When neutral V_{Ge} in SnInLa₄Ge₄ (P4/m) (30-atom supercell, referenced to the pure elements) is calculated with SevenNet-l3i5 (machine-learned potential), the energy of formation is 1.2 eV.

When a (110)-oriented surface of tetragonal GaAgS₂ (14.0 Å thick) is calculated with PBE+D3(BJ), the CBM depth below vacuum is 4.0 eV.

We ran HSEsol on a (001)-oriented surface of rutile HfO₂ (P4₂/mnm) (6.4 Å thick) and found that its ionization potential (IP) is 7.6 eV.

We ran r2SCAN+rVV10 on a (010)-oriented surface of WTi (Cmmm) (4.5 Å thick) and found that its work function is 4.8 eV.